Computed values

Within harmonic transition-state theory on RPBE//rev-vdW-DF2, HCHO* dissociation to HCO* + H* at the (0001) surface of cobalt is found to have a log10 of the forward rate constant in s⁻¹ (200 °C) of 11.6, a log10 of the forward rate constant in s⁻¹ (300 °C) of 11.9, a log10 of the forward rate constant in s⁻¹ (400 °C) of 12.1, a log10 of the backward rate constant in s⁻¹ (300 °C, per site at unit coverages) of 9.0 and a log10 of the reaction probability per collision from the gas (300 °C) of -3.4.
An N atom (bonded to 2 C and Ta; N-C 1.45 to 1.46 Å, N-Ta 1.98 Å) of intact adsorbed Ta(NMe2)5 on Si-terminated bare CoSi₂(111) surface (outermost trilayer Si-Co-Si) (adsorption density 0.91 nm⁻²) was studied in r²SCAN+rVV10 (remark: at best metastable, as a reacted form is lower), where its height above the adsorbate-free surface's top heavy atom equals 5.5 Å.
Within r²SCAN+rVV10//rev-vdW-DF2, CH3 adsorbed on Al-terminated θ-CuAl2(001) precovered with 8.2 CH3 per nm² (A = 1.46 nm²) (remark: the same calculation in rev-vdW-DF2 missed its lab check on clean surfaces; the surface itself rearranges; the layer rearranges into a higher form than its reference, and a lower one may exist) is found to have an adsorption energy (negative if bound) of -1.17 eV and a change in adsorption energy from the clean surface (positive if weaker) of 0.94 eV.
a single Zn impurity atom in low-density glassy SiO₂ (charge state +2, EF at midgap, averaged over the lowest-energy site of each cell) was studied in PBEsol on r²SCAN geometries (remark: not checked against measurements; the glass is a bond-switching model), where its solution energy (against bulk Zn) equals 3.28 eV and its solution energy (against a free Zn atom) equals 1.70 eV.
The initial uptake of RuO4 with no inhibitor on bare Ru(0001) versus α-cristobalite SiO2(101) with 4.9 NH2 per nm² (precursor supplied at 10 Pa) was studied in transition-state theory on optB88-vdW//r²SCAN+rVV10 (no better than guessing on published processes) (remark: r2SCAN+rVV10 missed its lab check on sticking probabilities; first steps on ideal surfaces, not a film's selectivity; the limits are for a further step that takes 1 s or no time; the slab has a lower form; this approach missed its lab check on selectivity; uptake on Ru(0001) may be too high), where its lower limit of log10 of the uptake rate on Ru(0001) over that on aminated cristobalite (150 °C) equals 13.8, its lower limit of log10 of the uptake rate on Ru(0001) over that on aminated cristobalite (250 °C) equals 11.8, its lower limit of log10 of the uptake rate on Ru(0001) over that on aminated cristobalite (350 °C) equals 10.4, its upper limit of log10 of the uptake rate on Ru(0001) over that on aminated cristobalite (150 °C) equals 21.8, its upper limit of log10 of the uptake rate on Ru(0001) over that on aminated cristobalite (250 °C) equals 20.9 and its upper limit of log10 of the uptake rate on Ru(0001) over that on aminated cristobalite (350 °C) equals 20.3.
Al2O3 (R-3c) (corundum-type structure, in tension along [0001], other stresses relaxed) was studied in r2SCAN meta-GGA (remark: past the first instability in r2SCAN), where its shortest Al-O distance (among the unstrained crystal's neighbours, at the highest stress) equals 1.87 Å and its longest Al-O distance (among the unstrained crystal's neighbours, at the highest stress) equals 2.21 Å.
the entrance-channel complex of the gas-phase WOCl₄ + N₂H₄ → W(NH₂NH)(OH)Cl₄ addition (singlet spin state) was studied in ωB97M-V//ωB97X-D3(BJ) (remark: not checked against measurements), where its enthalpy at 298 K relative to the separated reactants equals -83.1 kJ/mol.
The ligand transfer Cl* + Al(CH3)3 → CH3* + AlCl(CH3)2, which hands CH3 to a top Hf atom (originally bonded to 4 O and 3 Cl) on Cl-covered monoclinic HfO₂(-111), 9.2 Cl atoms/nm² (cell area 1.31 nm²) was studied in ωB97M-V//r²SCAN+rVV10 (remark: r2SCAN+rVV10 missed its lab check on barriers; a lower path may exist; includes the strain of a crowded layer), where its activation barrier (from the adsorbed state) equals 1.38 eV, its transition-state energy (relative to the separated reactants) equals 0.73 eV and its overall barrier (largest rise from any state to a later one, desorption included) equals 1.38 eV.
the step c-[CH₂CH₂CH₂CHCHCH](ad) → chd(ad) + H(ad) on the (10-15) facet of Ru (chd: 1,3-cyclohexadiene) was studied in rev-vdW-DF2 (remark: this method missed its lab check), where its activation barrier from the adsorbed reactant equals 0.18 eV.
Within RPBE + transition-state theory with r²SCAN vibrations, the Al adatom on Al/Cu-terminated C2/m CuAl(001) (ideal cut, lowest-energy termination, cell with β = 125°) (remark: the same calculation in r2SCAN missed its lab check on pure metals' adatoms) is found to have a log10 of the defect's own diffusion coefficient in cm²/s at 300 °C (across [0-10]) of -9.3, a log10 of the surface mass-transport diffusivity δD in cm³/s at 100 °C (across [0-10], stoichiometric crystal) of -25.0, a log10 of the surface mass-transport diffusivity δD in cm³/s at 300 °C (across [0-10], stoichiometric crystal) of -19.4 and a log10 of the surface mass-transport diffusivity δD in cm³/s at 400 °C (across [0-10], stoichiometric crystal) of -17.9.
Within PBE0-D3(BJ), gaseous MnCp(CO)3 is found to have a shortest Mn-C distance (centre to ligand) of 1.777 Å, a longest Mn-C distance (centre to ligand) of 2.134 Å, an intrinsic atomic orbital charge on the central Mn of 0.56 e and a Bader charge on the central Mn of 0.95 e.
H at an interstitial site (Hᵢ) in vanadium aluminum carbide (P6₃/mmc) (minimum-energy configuration, H uptake from H₂ gas) was studied in PBEsol on rescaled r²SCAN geometries (remark: not checked against measurements), where its solution energy (without zero-point energy) equals 0.08 eV and its solution energy (with zero-point energy from r2SCAN) equals 0.12 eV.
the elementary step MoO(OH)* + * → MoO₂* + H* on Mo₅Si₃(110) with Si termination was studied in optB88-vdW//rev-vdW-DF2 (remark: this method puts whole depositions too far uphill), where its reaction energy (each species adsorbed separately) equals -0.30 eV.
Within LAK on r²SCAN geometries, an In atom (neighbours O at 2.14, 2.16, 2.19 and 2.20 Å; H at 1.95 Å; nearest metal Zn at 2.86 Å; 1.84 Å from the defect) with the most spin in its sphere at an O vacancy holding one H (charge 0; as H on metal; the missing O was bonded to 3 In and 1 Zn; nearest metals In at 1.8 Å, Zn at 2.1 Å, In at 2.2 Å, In at 2.4 Å and Ga at 3.3 Å) in amorphous In-Ga-Zn oxide (In:Ga:Zn = 2:1:1) (remark: not checked against measurements; a learned potential made the glass; it may ionize in a larger cell; the isotropic part lacks core polarization; this form is never the stable one in HSE06) is found to have an isotropic ¹¹⁵In hyperfine coupling of 1677 MHz, a principal ¹¹⁵In hyperfine value (smallest in size) of 1592 MHz, a principal ¹¹⁵In hyperfine value (middle in size) of 1600 MHz and a principal ¹¹⁵In hyperfine value (largest in size) of 1839 MHz.
Within r²SCAN+rVV10, Sn(NMe2)4 adsorbed on bare cubic TaN(100), distorted (associative (non-dissociative) adsorption at 0.65 nm⁻²) (remark: the thin slab distorts; the surface is metastable, as it has a lower form; at best metastable, as a reacted form is lower in r2SCAN+rVV10) is found to have a shortest bond from adsorbate N to surface Ta of 2.30 Å, a shortest bond from adsorbate Sn to surface N of 2.27 Å, a shortest bond from adsorbate H to surface Ta of 2.25 Å, a largest change in Sn-N bond length on adsorption of 0.178 Å, a largest change in C-H bond length on adsorption of 0.042 Å and a largest change in C-N bond length on adsorption of 0.026 Å.
The reaction O-H* + BCl3 → O-BCl2* + HCl on methylated amorphous SiO₂ with 2.8 Si-CH₃/nm² and 1.4 OH/nm² (model of SiOCH) (supercell area of 1.45 nm²) was studied in HSE06-D3(BJ)//r²SCAN+rVV10 (remark: not checked against measurements; one patch of a glass that a learned potential made; the slab may have a lower form), where its reaction energy (from the separated reactants to the adsorbed products) equals -0.87 eV, its reaction energy (from the separated reactants to the separated products) equals -0.71 eV and its desorption energy of the gaseous product equals 0.15 eV.
Within r²SCAN+rVV10 on rescaled r²SCAN geometries, H trapped at a vacancy of Sc in Al3Sc (Pm-3m) (H next to 4 Al and 1 Sc) (remark: not checked against measurements) is found to have a binding energy of interstitial H to the vacancy (positive if they attract, without zero-point energy) of 0.15 eV and a binding energy of interstitial H to the vacancy (positive if they attract, with zero-point energy from r2SCAN) of 0.20 eV.
gaseous Ru(OAc) (name: (acetato)ruthenium) was studied in B2GP-PLYP-D3(BJ)//ωB97X-D3(BJ) (remark: not checked against measurements), where its vertical ionization energy equals 7.89 eV, its adiabatic ionization energy equals 7.42 eV and its adiabatic electron affinity equals 1.00 eV.
Within RPBE//r²SCAN+rVV10, the reaction Hf(NMe2)3* → Hf(NMe2)2* + NMe2* (further dissociation; following Hf(NMe2)4 → Hf(NMe2)3* + NMe2*; the grafted Hf is bonded to three O of the surface) on bare m-ZrO₂(-111) (surface supercell of 1.33 nm²) (remark: not checked against measurements) is found to have a reaction energy of 1.70 eV.
the reactant complex of the gas-phase reaction Al(CH3CH(CH3)O)(CH3)2 + cyclo[NHSiH2NHSiH2] → Al(NHSiH2NHSiH2OCH(CH3)2)(CH3)2 (singlet; second reactant: a molecular model of a silazane ring of two Si; surface modeled: silicon nitride) was studied in PBE0-D3(BJ)//ωB97X-D3(BJ) (remark: not checked against measurements; a structure keeps a stray imaginary mode), where its enthalpy at 298 K relative to the separated reactants equals -94.4 kJ/mol.
Within HSE06 on r²SCAN geometries, an O atom (bonded to 1 In and 2 Ga; 3.47 Å from the defect) at an O vacancy holding two H (charge +2; as one H on metal and a hydroxyl; the missing O was bonded to 1 In and 2 Ga; nearest metals Ga at 1.6 Å, Ga at 2.0 Å, In at 2.6 Å, Ga at 3.2 Å and Ga at 3.3 Å) in amorphous phase of In-Ga-Zn-O with 1:4:1 cation stoichiometry (remark: such values missed their lab check; a learned potential made the glass) is found to have a quadrupole coupling C_Q of ¹⁷O of 3.89 MHz.
Within r2SCAN meta-GGA, a substrate-free layer, 1.78 nm thick, parallel to the (11-20) plane of molybdenum phosphide (P-6m2) (11 monolayers) (remark: magnetic here, unlike the bulk, perhaps spuriously; functionals differ widely on its moments) is found to have a density of states at the Fermi level of 0.456 states/(eV atom).
Ir(CH₂CHCH₂)₂(a) → Ir(CH₂CHCH₂)(CH₂CHCH)(a) + H(a) on IrAl(110)-Al/Ir was studied in harmonic transition-state theory on optB88-vdW//rev-vdW-DF2 (remark: the same calculation in rev-vdW-DF2 missed its lab check on barriers; a bond is so stretched that an adsorbate may be little more than its pieces), where its log10 of the forward rate constant in s⁻¹ (200 °C) equals 11.9, its log10 of the forward rate constant in s⁻¹ (300 °C) equals 12.1 and its log10 of the forward rate constant in s⁻¹ (400 °C) equals 12.2.
Within r²SCAN-D4//ωB97X-D3(BJ), the gas-phase dissociation MoO(Me-amd)2 → Mo(Me-amd)2 + O (Me-amd: N,N'-dimethylacetamidinato) (remark: not checked against measurements) is found to have a bond dissociation energy at 0 K of 7.07 eV.
Within ωB97M-V/SMD//B3LYP-D4, the second transition state in the aqueous oxidation of the Ge-Si bond of Ge(SiH3)2F-SiH3 (a cluster model of SiGe) by HO2⁻ (3 further explicit waters, etchant at 1 mol/L, multistep oxidation; at this point: Ge-Si breaks) is found to have a Ge-Si Wiberg bond order (bond to the leaving group) of 0.65, an intrinsic atomic orbital charge on the central Ge of 0.23 e and an intrinsic atomic orbital charge on the leaving Si of 0.74 e.
Within DFT (PBEsol), tetragonal ZrO₂:Sc,Ta (P42/nmc, 12.5% Sc and 12.5% Ta relative to all cations) (cell and ions relaxed to zero stress, single Zr₂₄Sc₄Ta₄O₆₄ SQS cell) (remark: not checked against measurements) is found to have a shortest edge of the pseudocubic cell of 5.052 Å, a middle edge of the pseudocubic cell of 5.060 Å and a longest edge of the pseudocubic cell of 5.175 Å.
Within DFT-LDA, HfO₂:Ca (Pca2₁, 6.25% cation-site substitution, 3.12% of O sites vacant for charge balance) (single-domain (111) epitaxial film at -2% in-plane biaxial strain, single Hf₃₀Ca₂O₆₂ SQS, 1 ∥ long axis, 3 ∥ polarization defined relative to the fluorite phase) (remark: not checked against measurements) is found to have a piezoelectric constant e33 of -1.73 C/m², a piezoelectric constant e31 of -0.63 C/m², a piezoelectric constant e32 of -1.54 C/m², a piezoelectric constant e15 of -0.06 C/m² and a piezoelectric constant e24 of 0.62 C/m².
Within r2SCAN meta-GGA, Mg on Al's site at the antiphase boundary on (110) in AlAs (F-43m) (after sliding sideways from the ideal structure, charge -1) (remark: not checked against measurements; the reference site may not be converged) is found to have a segregation energy (on the site nearest the fault plane, negative if bound) of 0.656 eV and a segregation energy (on the lowest site near the fault, negative if bound) of -0.086 eV.
A Si atom (bonded to 4 O at 1.57 to 1.82 Å; 2.8 Å from the defect's centre; 4.0 Å into the amorphous SiO2 from the interface at the Ga face (0001) of GaN) at an O vacancy (charge +2; 3.6 Å into the amorphous SiO2 from the interface at the Ga face (0001) of GaN) in a stack of GaN with SiO₂ films on its polar faces was studied in HSE06 ΔSCF (remark: atoms' shifts narrowly missed their lab check; one small model of the interface; atoms move off their sites; the frozen core made Si's shifts 12% too large in test molecules), where its core-level Si 2p binding-energy shift (relative to the mean line inside the amorphous SiO2 without the defect) equals 2.00 eV.
Within HSE06 on r²SCAN+rVV10 geometries, 4L WS₂ (AbA/BcB/CbC/BcB) (stacking sequence read from the bottom up, capital letters denote anions) (remark: not checked against measurements) is found to have a calculated band gap of 1.72 eV.
Within ωB97M-V//r²SCAN+rVV10, AlMe2Cl adsorbed on bare bixbyite Y2O3(111) (associative (non-dissociative) adsorption at 0.52 nm⁻²) (remark: not checked against measurements; partly dissociated, with a bond stretched by over 18%; counts from the monomer, though the vapour can be largely dimers) is found to have an adsorption energy (negative if bound) of -3.75 eV.
the gas-phase reaction BiH2(hmds) → BiH2 + hmds (hmds: bis(trimethylsilyl)amido) was studied in CCSD(T)//PBE0-D3(BJ) (remark: not checked against measurements), where its bond dissociation enthalpy at 298 K equals 247.7 kJ/mol.